Relaxed structures from a DFT study of these cases:
- (2,4-dimethylpentadienyl)(ethylcyclopentadienyl)ruthenium adsorbed on a full inhibitor layer of aniline (bound by aniline → C6H6N* + ½ H2; 5.4 per nm²) on bare Cu(111)
- the reaction Ru(EtCp)(dmpd) → Ru(dmpd)* + EtCp* (Ru(EtCp)(dmpd) = (2,4-dimethylpentadienyl)(ethylcyclopentadienyl)ruthenium) at a full inhibitor layer of aniline (bound by aniline → C6H6N* + ½ H2; 5.4 per nm²) on bare Cu(111)
- the reaction [C6H6N]* + Ru(EtCp)(dmpd) → dmpd* + [C6H6N]Ru(EtCp) (Ru(EtCp)(dmpd) = (2,4-dimethylpentadienyl)(ethylcyclopentadienyl)ruthenium) at a full inhibitor layer of aniline (bound by aniline → C6H6N* + ½ H2; 5.4 per nm²) on bare Cu(111)
- (2,4-dimethylpentadienyl)(ethylcyclopentadienyl)ruthenium adsorbed on a full inhibitor layer of aniline (bound by aniline → C6H6N* + ½ H2; 5.4 per nm²), less one molecule per cell, on bare Cu(111)
- the reaction Ru(EtCp)(dmpd) → C14H19Ru* + H* (by C-H scission; Ru(EtCp)(dmpd) = (2,4-dimethylpentadienyl)(ethylcyclopentadienyl)ruthenium) at a full inhibitor layer of aniline (bound by aniline → C6H6N* + ½ H2; 5.4 per nm²), less one molecule per cell, on bare Cu(111)
- the reaction [C6H6N]* + Ru(EtCp)(dmpd) → dmpd* + [C6H6N]Ru(EtCp) (Ru(EtCp)(dmpd) = (2,4-dimethylpentadienyl)(ethylcyclopentadienyl)ruthenium) at a full inhibitor layer of aniline (bound by aniline → C6H6N* + ½ H2; 5.4 per nm²), less one molecule per cell, on bare Cu(111)

They can include metastable forms and reference structures, such as a clean host or a free molecule. Learned potentials proposed many of the starting structures, and made any amorphous part.

A slab (C56Cu108H62N7Ru), relaxed in r2SCAN+rVV10 with the first 54 atoms held:
234
Lattice="13.0813 0 0 -6.5407 11.3288 0 0 0 32.5" pbc="T T F"
Cu 2.907 0 6
Cu 7.267 0 6
Cu 11.628 0 6
Cu 0.727 1.259 6
Cu 5.087 1.259 6
Cu 9.448 1.259 6
Cu -1.454 2.518 6
Cu 2.907 2.518 6
Cu 7.267 2.518 6
Cu 0.727 3.776 6
Cu 5.087 3.776 6
Cu 9.448 3.776 6
Cu -1.454 5.035 6
Cu 2.907 5.035 6
Cu 7.267 5.035 6
Cu -3.634 6.294 6
Cu 0.727 6.294 6
Cu 5.087 6.294 6
Cu -1.454 7.553 6
Cu 2.907 7.553 6
Cu 7.267 7.553 6
Cu -3.634 8.811 6
Cu 0.727 8.811 6
Cu 5.087 8.811 6
Cu -5.814 10.07 6
Cu -1.453 10.07 6
Cu 2.907 10.07 6
Cu 1.454 0 8.056
Cu 5.814 0 8.056
Cu 10.174 0 8.056
Cu -0.727 1.259 8.056
Cu 3.634 1.259 8.056
Cu 7.994 1.259 8.056
Cu 1.454 2.518 8.056
Cu 5.814 2.518 8.056
Cu 10.174 2.518 8.056
Cu -0.727 3.776 8.056
Cu 3.634 3.776 8.056
Cu 7.994 3.776 8.056
Cu -2.907 5.035 8.056
Cu 1.454 5.035 8.056
Cu 5.814 5.035 8.056
Cu -0.727 6.294 8.056
Cu 3.634 6.294 8.056
Cu 7.994 6.294 8.056
Cu -2.907 7.553 8.056
Cu 1.454 7.553 8.056
Cu 5.814 7.553 8.056
Cu -5.087 8.811 8.056
Cu -0.727 8.811 8.056
Cu 3.634 8.811 8.056
Cu -2.907 10.07 8.056
Cu 1.454 10.07 8.056
Cu 5.814 10.07 8.056
Cu 6.539 1.206 10.1
Cu 10.895 1.226 10.068
Cu 2.173 1.277 10.117
Cu -0.004 2.482 10.101
Cu 4.352 2.497 10.085
Cu 8.713 2.514 10.063
Cu 2.173 3.774 10.103
Cu 6.491 3.752 10.097
Cu 10.904 3.76 10.068
Cu 4.316 4.999 10.132
Cu 8.732 5.037 10.09
Cu 0.008 5.057 10.086
Cu -2.211 6.292 10.107
Cu 2.187 6.312 10.135
Cu 6.552 6.282 10.088
Cu 4.356 7.536 10.092
Cu -2.182 8.798 10.079
Cu 2.174 8.794 10.109
Cu 4.387 10.024 10.09
Cu -4.363 10.057 10.114
Cu -6.523 11.315 10.102
Cu -2.225 11.306 10.125
Cu 2.152 11.319 10.072
Cu -4.358 7.562 10.156
Cu 0.03 7.556 10.16
Cu 6.527 8.743 10.175
Cu -0.024 10.049 10.151
Cu 7.261 4.94 12.045
Cu 5.106 6.225 12.044
Cu 2.944 10.135 12.011
Cu 5.105 1.212 12.069
Cu 9.455 1.27 12.08
Cu 7.286 2.471 12.061
Cu 11.596 2.486 12.097
Cu 2.951 2.579 12.145
Cu 0.671 3.737 12.055
Cu 9.465 3.736 12.092
Cu -1.479 5.004 12.066
Cu -1.428 7.513 12.078
Cu 7.228 9.999 12.09
Cu 5.085 11.318 12.089
Cu 2.793 0.091 12.166
Cu 0.666 1.27 12.243
Cu 5.112 3.734 12.242
Cu 2.793 5.095 12.182
Cu -3.603 6.266 12.233
Cu 2.989 7.601 12.178
Cu -3.59 8.828 12.171
Cu -1.495 10.051 12.16
Cu 7.274 0.003 12.253
Cu 0.694 6.317 12.25
Cu 7.296 7.419 12.287
Cu 0.794 8.832 12.254
Cu 5.133 8.762 12.291
N 1.8 0.77 13.84
N 3.974 3.262 13.808
N -2.62 9.637 13.784
H -0.514 4.113 13.941
H 8.202 4.13 13.857
N 1.645 5.759 13.897
N 8.486 6.826 13.889
N 3.986 8.212 13.857
N 0.769 10.168 13.866
H 5.369 5.847 14.025
H -5.393 9.501 14.015
H -3.069 10.525 14.015
H 9.528 0.379 14.137
H 3.377 4.037 14.1
H 2.214 1.628 14.196
H 2.272 6.482 14.244
H -4.293 7.729 14.247
H 3.537 9.064 14.19
H -0.155 9.88 14.183
H 6.233 1.814 14.255
H -1.556 7.181 14.257
C 1.175 0.126 14.921
C -0.077 4.326 14.922
C 8.373 4.565 14.85
C -5.69 10.097 14.883
C 4.378 2.625 14.999
C 1.032 5.178 15.016
C 8.483 5.952 14.989
C 5.025 6.269 14.975
C 4.338 7.487 15.007
C -2.255 9.083 15.019
C 1.519 10.398 15.029
C 5.572 1.909 15.118
C -1.706 7.802 15.145
C 2.64 11.239 15.06
H 8.412 2.638 15.767
H -1.567 3.168 15.92
C 8.478 3.706 15.932
H 6.594 8.397 15.904
C -0.686 3.788 16.046
C 6.806 9.457 15.965
C 0.88 0.829 16.098
H 2.681 3.361 16.084
H 5.877 4.645 16.077
C 5.331 5.578 16.139
H -2.864 10.839 16.115
H 10.692 0.866 16.234
H 1.102 1.885 16.151
C 3.594 2.783 16.151
C -2.458 9.835 16.191
C 1.1 9.837 16.249
C 9.824 0.217 16.254
C 5.979 1.415 16.349
C 1.511 5.459 16.308
C 8.66 6.449 16.291
C 4.003 8 16.269
H 3.515 8.96 16.326
H 0.261 9.154 16.251
H 6.93 0.909 16.429
H 2.364 6.116 16.421
C -1.411 7.277 16.392
H -4.324 7.52 16.437
H -1.042 6.267 16.464
C 6.52 10.166 17.125
C 0.297 0.191 17.181
C 8.672 4.215 17.211
C -0.191 4.065 17.317
C 3.996 2.276 17.376
C 0.915 4.905 17.431
C 8.755 5.595 17.379
C 4.96 6.086 17.379
C 4.307 7.313 17.433
C -2.13 9.313 17.432
C 1.719 10.173 17.442
C 5.201 1.592 17.487
C -1.616 8.025 17.546
C 2.812 11.038 17.46
H 6.065 9.667 17.971
H 0.08 0.765 18.076
H 8.757 3.546 18.06
H 3.364 2.433 18.244
H -0.672 3.655 18.196
H 5.189 5.527 18.279
H -2.28 9.928 18.312
H 5.538 1.207 18.442
H 1.318 5.147 18.409
H 8.914 6.013 18.368
H 4.026 7.748 18.387
H 1.344 9.742 18.364
H 3.302 11.294 18.392
H -1.392 7.599 18.516
H -4.257 8.569 18.75
H 6.603 7.132 19.11
H 2.62 0.09 19.278
C -4.84 8.53 19.657
C 7.045 7.788 19.845
H 7.69 4.589 20.258
C 2.756 0.248 20.35
H 3.564 0.968 20.49
H 9.49 4.616 20.451
H 1.835 0.689 20.737
H -2.165 5.746 20.654
H -2.532 9.85 20.678
C 8.538 4.976 20.819
H -1.717 7.486 20.863
C -4.565 9.252 20.871
C -3.475 10.256 21.061
C -2.383 6.678 21.159
C 6.559 8.039 21.16
Ru 8.583 7.096 21.276
H 5.67 7.614 21.601
C 7.466 8.94 21.793
H 6.222 4.663 22.101
H -3.326 10.433 22.13
C 8.301 5.174 22.212
C -2.787 6.724 22.53
C 7.016 4.712 22.846
H 7.371 9.339 22.794
H -1.811 8.593 22.926
C 9.205 5.937 23.013
H 7.138 3.706 23.26
C -2.175 7.723 23.474
H 6.696 5.373 23.654
H 8.9 6.121 24.039
H -1.314 7.28 23.985
H -2.884 8.06 24.233

A slab (C56Cu108H62N7Ru), relaxed in r2SCAN+rVV10 with the first 54 atoms held:
234
Lattice="13.0813 0 0 -6.5407 11.3288 0 0 0 32.5" pbc="T T F"
Cu 2.907 0 6
Cu 7.267 0 6
Cu 11.628 0 6
Cu 0.727 1.259 6
Cu 5.087 1.259 6
Cu 9.448 1.259 6
Cu -1.454 2.518 6
Cu 2.907 2.518 6
Cu 7.267 2.518 6
Cu 0.727 3.776 6
Cu 5.087 3.776 6
Cu 9.448 3.776 6
Cu -1.454 5.035 6
Cu 2.907 5.035 6
Cu 7.267 5.035 6
Cu -3.634 6.294 6
Cu 0.727 6.294 6
Cu 5.087 6.294 6
Cu -1.454 7.553 6
Cu 2.907 7.553 6
Cu 7.267 7.553 6
Cu -3.634 8.811 6
Cu 0.727 8.811 6
Cu 5.087 8.811 6
Cu -5.814 10.07 6
Cu -1.453 10.07 6
Cu 2.907 10.07 6
Cu 1.454 0 8.056
Cu 5.814 0 8.056
Cu 10.174 0 8.056
Cu -0.727 1.259 8.056
Cu 3.634 1.259 8.056
Cu 7.994 1.259 8.056
Cu 1.454 2.518 8.056
Cu 5.814 2.518 8.056
Cu 10.174 2.518 8.056
Cu -0.727 3.776 8.056
Cu 3.634 3.776 8.056
Cu 7.994 3.776 8.056
Cu -2.907 5.035 8.056
Cu 1.454 5.035 8.056
Cu 5.814 5.035 8.056
Cu -0.727 6.294 8.056
Cu 3.634 6.294 8.056
Cu 7.994 6.294 8.056
Cu -2.907 7.553 8.056
Cu 1.454 7.553 8.056
Cu 5.814 7.553 8.056
Cu -5.087 8.811 8.056
Cu -0.727 8.811 8.056
Cu 3.634 8.811 8.056
Cu -2.907 10.07 8.056
Cu 1.454 10.07 8.056
Cu 5.814 10.07 8.056
Cu 6.538 1.205 10.1
Cu 10.894 1.226 10.069
Cu 2.172 1.277 10.117
Cu -0.005 2.481 10.101
Cu 4.351 2.496 10.085
Cu 8.712 2.513 10.063
Cu 2.172 3.774 10.103
Cu 6.49 3.751 10.097
Cu 10.903 3.76 10.068
Cu 4.315 4.999 10.132
Cu 8.73 5.037 10.09
Cu 0.008 5.057 10.086
Cu -2.212 6.291 10.107
Cu 2.186 6.312 10.136
Cu 6.551 6.281 10.089
Cu 4.355 7.536 10.093
Cu -2.183 8.797 10.079
Cu 2.173 8.793 10.11
Cu 4.386 10.024 10.091
Cu -4.364 10.056 10.113
Cu -6.524 11.315 10.102
Cu -2.226 11.305 10.125
Cu 2.151 11.319 10.072
Cu -4.359 7.561 10.156
Cu 0.03 7.555 10.161
Cu 6.527 8.742 10.174
Cu -0.025 10.048 10.15
Cu 7.26 4.94 12.047
Cu 5.105 6.224 12.046
Cu 2.942 10.134 12.012
Cu 5.102 1.211 12.069
Cu 9.453 1.269 12.08
Cu 7.284 2.469 12.061
Cu 11.594 2.486 12.097
Cu 2.95 2.578 12.146
Cu 0.67 3.737 12.056
Cu 9.464 3.735 12.093
Cu -1.479 5.004 12.067
Cu -1.429 7.512 12.078
Cu 7.227 9.997 12.09
Cu 5.083 11.317 12.091
Cu 2.79 0.09 12.167
Cu 0.663 1.269 12.243
Cu 5.111 3.733 12.241
Cu 2.791 5.095 12.18
Cu -3.604 6.265 12.233
Cu 2.988 7.601 12.181
Cu -3.593 8.827 12.171
Cu -1.497 10.051 12.158
Cu 7.271 0.001 12.253
Cu 0.694 6.316 12.253
Cu 7.295 7.418 12.288
Cu 0.792 8.831 12.255
Cu 5.132 8.762 12.291
N 1.793 0.768 13.841
N 3.971 3.264 13.806
N -2.624 9.635 13.78
H -0.527 4.127 13.937
H 8.214 4.124 13.856
N 1.64 5.761 13.902
N 8.487 6.82 13.892
N 3.985 8.215 13.858
N 0.766 10.166 13.866
H 5.368 5.852 14.022
H -5.392 9.495 14.028
H -3.073 10.523 14.01
H 9.521 0.382 14.138
H 3.375 4.04 14.098
H 2.205 1.628 14.196
H -4.294 7.724 14.25
H 3.537 9.067 14.192
H -0.159 9.877 14.182
H 6.23 1.816 14.255
H 2.272 6.478 14.25
H -1.566 7.176 14.261
C 1.168 0.126 14.923
C -0.09 4.334 14.919
C 8.377 4.559 14.851
C -5.69 10.095 14.892
C 4.373 2.625 14.997
C 1.023 5.179 15.018
C 8.482 5.947 14.991
C 5.024 6.272 14.974
C 4.338 7.489 15.008
C -2.259 9.083 15.016
C 1.515 10.397 15.029
C 5.568 1.909 15.117
C -1.715 7.801 15.146
C 2.634 11.241 15.061
H 8.414 2.631 15.767
H -1.587 3.178 15.911
C 8.476 3.7 15.933
H 6.601 8.398 15.924
C -0.703 3.794 16.04
C 6.807 9.459 15.978
C 0.865 0.835 16.094
H 1.079 1.893 16.14
C 3.588 2.782 16.147
H 2.675 3.361 16.079
H 5.875 4.645 16.072
C 5.33 5.578 16.136
H -2.862 10.844 16.106
H 10.683 0.87 16.236
H 0.259 9.149 16.249
C -2.46 9.839 16.185
C 1.096 9.833 16.248
C 9.816 0.219 16.255
C 5.971 1.412 16.348
C 1.501 5.454 16.311
C 8.653 6.443 16.294
C 4.003 8.001 16.271
H 3.516 8.961 16.33
H 6.922 0.906 16.429
H 2.358 6.106 16.428
C -1.421 7.279 16.395
H -4.333 7.514 16.441
H -1.056 6.268 16.471
C 6.518 10.173 17.134
C 0.284 0.2 17.181
C 8.663 4.208 17.213
C -0.209 4.065 17.312
C 3.986 2.272 17.372
C 0.901 4.898 17.432
C 8.744 5.588 17.382
C 4.96 6.084 17.377
C 4.308 7.312 17.434
C -2.136 9.321 17.428
C 1.714 10.17 17.441
C 5.189 1.587 17.485
C -1.626 8.031 17.547
C 2.805 11.038 17.461
H 6.066 9.676 17.983
H 0.063 0.78 18.072
H 8.744 3.539 18.062
H 3.352 2.428 18.238
H -0.697 3.656 18.189
H 5.188 5.523 18.275
H -2.284 9.939 18.307
H 5.524 1.199 18.44
H 1.304 5.133 18.412
H 8.898 6.006 18.372
H 4.029 7.745 18.389
H 1.341 9.737 18.363
H 3.295 11.294 18.393
H -1.404 7.607 18.519
H -4.277 8.547 18.74
H 2.569 0.066 19.218
H 6.624 7.063 19.168
C -4.84 8.506 19.66
C 7.067 7.739 19.884
C 2.718 0.246 20.285
H 7.813 4.569 20.294
H 3.517 0.982 20.399
H 9.614 4.642 20.455
H -2.068 5.812 20.631
H -2.535 9.877 20.632
H 1.795 0.678 20.678
C 8.661 4.979 20.839
H -1.668 7.566 20.825
C -4.556 9.248 20.859
C -3.481 10.274 21.016
C -2.304 6.739 21.136
C 6.606 7.994 21.207
Ru 8.654 7.098 21.287
H 5.738 7.552 21.673
C 7.504 8.925 21.808
H -3.324 10.474 22.08
H 6.367 4.64 22.169
C 8.442 5.174 22.236
C -2.685 6.78 22.513
H 7.424 9.335 22.804
C 7.183 4.675 22.892
H -1.763 8.681 22.88
C 9.338 5.965 23.017
H 7.33 3.657 23.265
C -2.083 7.802 23.44
H 6.878 5.304 23.73
H -1.195 7.389 23.929
H 9.045 6.146 24.048
H -2.783 8.117 24.217

A slab (C56Cu108H62N7Ru), relaxed in r2SCAN+rVV10 with the first 54 atoms held:
234
Lattice="13.0813 0 0 -6.5407 11.3288 0 0 0 32.5" pbc="T T F"
Cu 2.907 0 6
Cu 7.267 0 6
Cu 11.628 0 6
Cu 0.727 1.259 6
Cu 5.087 1.259 6
Cu 9.448 1.259 6
Cu -1.454 2.518 6
Cu 2.907 2.518 6
Cu 7.267 2.518 6
Cu 0.727 3.776 6
Cu 5.087 3.776 6
Cu 9.448 3.776 6
Cu -1.454 5.035 6
Cu 2.907 5.035 6
Cu 7.267 5.035 6
Cu -3.634 6.294 6
Cu 0.727 6.294 6
Cu 5.087 6.294 6
Cu -1.454 7.553 6
Cu 2.907 7.553 6
Cu 7.267 7.553 6
Cu -3.634 8.811 6
Cu 0.727 8.811 6
Cu 5.087 8.811 6
Cu -5.814 10.07 6
Cu -1.453 10.07 6
Cu 2.907 10.07 6
Cu 1.454 0 8.056
Cu 5.814 0 8.056
Cu 10.174 0 8.056
Cu -0.727 1.259 8.056
Cu 3.634 1.259 8.056
Cu 7.994 1.259 8.056
Cu 1.454 2.518 8.056
Cu 5.814 2.518 8.056
Cu 10.174 2.518 8.056
Cu -0.727 3.776 8.056
Cu 3.634 3.776 8.056
Cu 7.994 3.776 8.056
Cu -2.907 5.035 8.056
Cu 1.454 5.035 8.056
Cu 5.814 5.035 8.056
Cu -0.727 6.294 8.056
Cu 3.634 6.294 8.056
Cu 7.994 6.294 8.056
Cu -2.907 7.553 8.056
Cu 1.454 7.553 8.056
Cu 5.814 7.553 8.056
Cu -5.087 8.811 8.056
Cu -0.727 8.811 8.056
Cu 3.634 8.811 8.056
Cu -2.907 10.07 8.056
Cu 1.454 10.07 8.056
Cu 5.814 10.07 8.056
Cu 8.723 0.001 10.036
Cu 6.525 1.254 10.042
Cu 10.904 1.211 10.124
Cu 2.189 1.266 10.126
Cu -0.004 2.447 10.127
Cu 4.345 2.51 10.08
Cu 8.718 2.509 10.064
Cu 10.914 3.714 10.097
Cu 2.186 3.781 10.111
Cu 6.484 3.776 10.09
Cu 0.003 5.034 10.094
Cu 4.319 5.015 10.142
Cu 8.721 5.037 10.091
Cu -2.232 6.26 10.111
Cu 2.184 6.321 10.144
Cu 6.551 6.301 10.089
Cu 0.005 7.501 10.093
Cu 4.358 7.553 10.086
Cu -2.183 8.781 10.088
Cu 2.195 8.82 10.089
Cu -0.038 10.042 10.092
Cu -4.348 10.052 10.105
Cu -2.213 11.285 10.129
Cu 6.53 11.31 10.14
Cu -4.356 7.56 10.167
Cu 6.517 8.767 10.154
Cu 4.371 10.066 10.171
Cu 7.188 0.014 12.025
Cu 5.096 1.221 12.035
Cu 7.232 2.518 12.047
Cu 0.701 3.732 12.046
Cu 9.375 1.309 12.064
Cu 9.428 3.766 12.084
Cu -1.479 4.964 12.09
Cu 7.248 4.975 12.056
Cu 5.106 6.256 12.062
Cu -1.426 7.447 12.055
Cu 0.704 8.751 12.052
Cu 7.307 9.981 12.053
Cu 2.756 10.169 12.067
Cu 2.89 0.029 12.173
Cu 0.802 1.22 12.209
Cu 11.643 2.437 12.183
Cu 2.986 2.61 12.167
Cu 2.838 5.15 12.215
Cu 2.982 7.668 12.156
Cu -3.524 8.814 12.183
Cu 5.157 8.767 12.231
Cu 5.104 3.769 12.255
Cu 0.692 6.247 12.279
Cu 9.428 6.24 12.278
Cu 7.287 7.475 12.283
Cu -1.398 10.01 12.255
H 5.013 11.271 13.677
N 3.927 8.555 13.798
N 2.422 11.105 13.848
N 1.916 0.68 13.891
N 4.055 3.278 13.915
N 8.374 7.003 13.913
N -2.494 9.403 13.869
H 3.434 9.446 13.901
C 11.093 0.864 14.018
N 1.857 5.926 13.954
H 5.638 1.085 14.109
H 7.011 4.664 14.122
H -1.691 6.795 14.095
H 6.812 9.86 14.141
C 9.686 0.883 14.232
H 2.471 1.489 14.171
H 3.539 4.105 14.208
H 2.233 6.846 14.173
H -4.242 7.862 14.201
H -2.895 10.279 14.195
H 1.469 11.149 14.206
H 1.003 3.443 14.268
H -0.123 1.835 14.365
C 11.884 1.96 14.373
H 5.088 6.266 14.653
C 9.125 2.044 14.822
C -1.794 3.127 14.873
H 8.058 2.069 15.014
C -1.606 7.395 15.004
C -2.005 8.74 15
C 5.361 1.542 15.063
C 4.544 2.685 15.072
C 9.922 3.143 15.115
H -1.195 3.999 15.085
C 7.409 5.063 15.06
C 1.585 5.304 15.144
C 8.11 6.276 15.066
C 4.124 8.135 15.109
C -5.791 10.194 15.069
C -4.934 11.303 15.056
C 1.167 3.969 15.207
C 4.735 6.922 15.447
H 9.478 4.036 15.529
H 3.191 9.902 15.918
H 6.493 0.119 16.189
C 5.855 0.995 16.239
H 6.722 3.381 16.168
C 7.23 4.33 16.217
H -0.925 5.726 16.152
C -1.196 6.777 16.175
H 6.411 8.612 16.199
C 3.674 8.962 16.163
C -1.959 9.42 16.227
C 7.041 9.488 16.235
C 2.17 0.356 16.29
H 2.858 1.191 16.316
C 4.233 3.231 16.335
C 8.575 6.737 16.314
H -2.285 10.448 16.257
H 0.861 2.232 16.416
C 1.043 3.301 16.417
H 3.639 4.133 16.379
C 1.769 5.982 16.381
H 2.024 7.034 16.364
H -3.973 7.677 16.364
H 11.272 1.594 16.819
C 4.91 6.571 16.777
H 5.401 5.639 17.011
C 7.696 4.795 17.441
C -1.141 7.471 17.379
C -1.533 8.804 17.391
C -5.47 9.878 17.444
C 5.522 1.537 17.479
C 4.697 2.66 17.508
C 8.361 6.018 17.477
C 3.84 8.592 17.487
C -4.645 10.995 17.461
C 1.333 3.954 17.638
C 1.678 5.327 17.581
C 10.854 1.313 17.775
C 4.473 7.395 17.808
H 8.931 2.468 17.852
Cu -0.624 3.576 18.011
C 9.59 1.742 18.307
H 7.489 4.223 18.339
H -0.794 6.983 18.282
H 3.467 9.249 18.265
H 7.431 9.294 18.34
H -1.516 9.377 18.314
H 5.899 1.093 18.393
H 8.719 6.436 18.413
H -4.165 11.317 18.382
H 4.432 3.121 18.456
H 1.603 3.362 18.511
H 1.907 5.866 18.495
H 5.784 11.147 18.507
C 11.386 0.333 18.657
H -2.294 5.132 18.839
H 4.611 7.093 18.841
C 9.363 1.016 19.51
C -1.737 4.531 19.561
C 10.472 0.134 19.732
Ru 11.158 2.262 19.746
H 8.676 4.736 19.817
H -0.762 4.959 19.802
H 5.468 9.091 19.877
H 8.491 1.098 20.143
H 0.456 3.555 20.356
H 0.809 1.789 20.54
C 0.066 2.579 20.609
C 10.532 4.103 20.673
H 3.217 9.711 20.659
C 9.115 4.581 20.798
C 5.36 9.669 20.795
C 4.037 10.425 20.805
H 6.21 10.351 20.851
H 9.1 5.543 21.319
H 8.494 3.88 21.358
H 5.417 8.983 21.641
C -0.883 2.444 21.663
C 11.018 3.24 21.697
H 3.857 10.881 21.783
H -0.176 0.531 22.343
H 10.298 2.981 22.469
C -0.718 1.394 22.724
H 11.411 1.061 23.137
H -0.125 1.81 23.545

A slab (C43Cu108H47N6), relaxed in r2SCAN+rVV10 with the first 54 atoms held:
204
Lattice="13.0813 0 0 -6.5407 11.3288 0 0 0 32.5" pbc="T T F"
Cu 2.907 0 6
Cu 7.267 0 6
Cu 11.628 0 6
Cu 0.727 1.259 6
Cu 5.087 1.259 6
Cu 9.448 1.259 6
Cu -1.454 2.518 6
Cu 2.907 2.518 6
Cu 7.267 2.518 6
Cu 0.727 3.776 6
Cu 5.087 3.776 6
Cu 9.448 3.776 6
Cu -1.454 5.035 6
Cu 2.907 5.035 6
Cu 7.267 5.035 6
Cu -3.634 6.294 6
Cu 0.727 6.294 6
Cu 5.087 6.294 6
Cu -1.454 7.553 6
Cu 2.907 7.553 6
Cu 7.267 7.553 6
Cu -3.634 8.811 6
Cu 0.727 8.811 6
Cu 5.087 8.811 6
Cu -5.814 10.07 6
Cu -1.453 10.07 6
Cu 2.907 10.07 6
Cu 1.454 0 8.056
Cu 5.814 0 8.056
Cu 10.174 0 8.056
Cu -0.727 1.259 8.056
Cu 3.634 1.259 8.056
Cu 7.994 1.259 8.056
Cu 1.454 2.518 8.056
Cu 5.814 2.518 8.056
Cu 10.174 2.518 8.056
Cu -0.727 3.776 8.056
Cu 3.634 3.776 8.056
Cu 7.994 3.776 8.056
Cu -2.907 5.035 8.056
Cu 1.454 5.035 8.056
Cu 5.814 5.035 8.056
Cu -0.727 6.294 8.056
Cu 3.634 6.294 8.056
Cu 7.994 6.294 8.056
Cu -2.907 7.553 8.056
Cu 1.454 7.553 8.056
Cu 5.814 7.553 8.056
Cu -5.087 8.811 8.056
Cu -0.727 8.811 8.056
Cu 3.634 8.811 8.056
Cu -2.907 10.07 8.056
Cu 1.454 10.07 8.056
Cu 5.814 10.07 8.056
Cu 8.722 7.516 10.046
Cu 0.008 0.007 10.094
Cu 10.876 1.245 10.095
Cu 6.529 1.275 10.051
Cu 0.013 2.485 10.133
Cu 4.337 2.506 10.093
Cu 8.739 2.489 10.112
Cu -2.154 3.784 10.113
Cu 2.155 3.772 10.147
Cu 6.496 3.766 10.121
Cu -0.004 5.027 10.143
Cu 4.313 4.999 10.13
Cu 8.736 5.004 10.073
Cu 2.184 6.324 10.098
Cu 6.536 6.26 10.058
Cu -0.022 7.52 10.112
Cu 4.356 7.536 10.09
Cu -2.18 8.781 10.083
Cu 2.197 8.824 10.121
Cu 6.502 8.782 10.105
Cu 4.351 10.041 10.129
Cu -4.365 10.079 10.072
Cu -0.043 10.052 10.067
Cu 2.184 11.325 10.082
Cu 2.186 1.271 10.171
Cu -2.15 6.265 10.163
Cu -2.217 11.281 10.157
Cu 7.175 0.003 11.99
Cu 5.135 6.237 12.035
Cu -3.716 8.766 11.992
Cu 0.741 8.861 12.049
Cu 5.104 1.214 12.053
Cu 7.273 2.513 12.102
Cu 11.608 2.458 12.079
Cu 9.46 3.769 12.101
Cu 7.302 4.993 12.111
Cu 9.419 6.254 12.085
Cu 0.747 6.409 12.127
Cu 7.28 7.487 12.077
Cu 7.241 10.005 12.052
Cu 5.114 11.317 12.076
Cu 2.981 2.576 12.199
Cu 0.676 3.684 12.155
Cu 2.832 5.136 12.15
Cu -1.483 7.53 12.191
Cu 3.01 7.661 12.186
Cu 2.869 10.19 12.19
Cu -3.662 11.3 12.24
Cu 0.72 1.189 12.324
Cu 9.431 1.306 12.276
Cu 5.129 3.753 12.261
Cu 5.133 8.791 12.261
Cu -1.485 10.01 12.264
H -0.659 4.625 13.502
N 9.118 0.042 13.826
N 1.701 5.878 13.752
N -1.801 8.644 13.822
N 1.909 0.629 13.895
N 3.972 3.252 13.865
N 4.026 8.278 13.891
H 8.119 0.062 14.036
H 5 0.732 13.966
H 5.542 6.014 13.954
H -2.797 8.66 14.047
H 7.43 9.438 14.023
H 2.303 1.513 14.212
H 3.533 4.105 14.205
H 2.285 6.562 14.23
H 0.867 8.512 14.249
H 3.553 9.117 14.222
C -0.04 4.288 14.344
H 5.234 11.142 14.35
C 1.104 5.04 14.684
C 5.023 1.291 14.908
C 5.345 6.478 14.927
C 4.483 2.578 14.983
H -1.447 2.781 14.969
C 4.571 7.64 15.016
C -1.135 8.634 15.036
C -5.292 9.848 14.973
C -4.768 11.146 15.026
C 9.766 0.185 15.064
C 0.259 8.606 15.149
C 11.147 0.038 15.216
C -0.551 3.336 15.232
H 6.554 5.017 15.916
H -0.632 10.968 15.919
C 5.508 0.637 16.027
C 1.633 4.9 15.974
C 5.93 5.894 16.04
H 7.267 8.06 16.015
H 7.934 0.619 16.1
C 7.672 9.059 16.106
C 9.001 0.464 16.208
C -1.896 8.723 16.235
H -2.965 8.883 16.159
C 2.177 0.29 16.289
C 4.443 3.172 16.255
H 2.458 5.541 16.271
C 4.384 8.174 16.305
H 2.581 1.292 16.372
H 4.044 4.169 16.352
C 0.878 8.734 16.388
H 1.957 8.711 16.438
H 3.854 9.112 16.416
C 11.728 0.131 16.472
C 0.055 3.134 16.46
H 6.253 11.326 16.569
C 1.124 3.946 16.837
H 9.167 4.663 16.951
H -0.345 2.403 17.148
H 7.94 3.285 17.088
Cu -1.712 6.911 17.247
C 5.459 1.239 17.278
C 5.717 6.424 17.309
C -5.012 9.543 17.349
C 4.916 2.515 17.379
C 4.932 7.567 17.426
C -4.485 10.831 17.424
C 9.587 0.561 17.458
C -1.254 8.902 17.482
C 10.959 0.384 17.602
C 8.555 4.032 17.581
C 0.148 8.907 17.556
H -2.006 4.423 17.727
H 1.565 3.831 17.821
H 5.829 0.715 18.152
H 6.184 5.965 18.173
H -5.109 8.923 18.232
H 8.968 0.79 18.318
H 4.867 3.018 18.338
C -1.7 5.296 18.3
H -1.855 9.165 18.348
H 4.772 8.024 18.396
H -4.163 11.236 18.377
H 0.65 9.042 18.505
H 11.428 0.454 18.576
H -0.638 5.226 18.566
C 8.511 4.175 18.919
H 7.064 2.588 19.115
C -2.524 5.578 19.469
C 7.578 3.319 19.737
C 9.301 5.1 19.708
H -1.485 7.355 20.118
H 6.825 3.934 20.241
H 8.125 2.792 20.523
C -1.875 6.421 20.535
H 8.867 5.355 20.673
H -1.016 5.893 20.961
H -2.565 6.664 21.343
